Simulation summary

When a free-standing (101) film of 8 cation layers cut from polar orthorhombic (Pca21) HfO2 (polar axis c, with 1 × (O replaced by N on the positive face and O replaced by F on the negative face) per 36 Å² cell) is calculated with r2SCAN+rVV10 (remark: not checked against measurements), the mean cation Bader charge in cation layer 7 (counted from the polarization's positive face) is 2.66 e and the mean cation Bader charge in cation layer 8 (counted from the polarization's positive face) is 2.62 e.
When an m-Hf<sub>0.5</sub>Zr<sub>0.5</sub>O<sub>2</sub> (011) slab in vacuum (P21/c, 8 cation layers) (Hf/Zr in alternate layers, double-sided adsorption, 3 H<sub>2</sub>O per side, cell area 38 Å²) is calculated with r2SCAN+rVV10 (remark: not checked against measurements; sensitive to the arrangement of H), the mean cation Bader charge in cation layer 7 (counted from the face with the higher vacuum level) is 2.66 e and the mean cation Bader charge in cation layer 8 (counted from the face with the higher vacuum level) is 2.69 e.
We ran r2SCAN+rVV10 on a Pca2_1 ZrO<sub>2</sub> (111) slab in vacuum (10 cation layers) (polar along c, each face carrying 4 H<sub>2</sub>O per 46 Å² cell, with 1 H⁺ fewer on the positive face and 1 more on the negative face) (remark: not checked against measurements) and found that its mean cation Bader charge in cation layer 7 (counted from the polarization's positive face) is 2.68 e, its mean cation Bader charge in cation layer 8 (counted from the polarization's positive face) is 2.68 e, its mean cation Bader charge in cation layer 9 (counted from the polarization's positive face) is 2.68 e and its mean cation Bader charge in cation layer 10 (counted from the polarization's positive face) is 2.68 e.
When a free-standing (001)-cut membrane of rutile-structured TiO<sub>2</sub> (P42/mnm) comprising 10 cationic layers (ε<sub>xx</sub> = ε<sub>yy</sub> = +2%, clean slab) is calculated with r2SCAN+rVV10 (remark: not checked against measurements), the mean cation Bader charge in cation layer 7 (counted from the face with the higher vacuum level) is 2.33 e, the mean cation Bader charge in cation layer 8 (counted from the face with the higher vacuum level) is 2.31 e, the mean cation Bader charge in cation layer 9 (counted from the face with the higher vacuum level) is 2.32 e and the mean cation Bader charge in cation layer 10 (counted from the face with the higher vacuum level) is 2.22 e.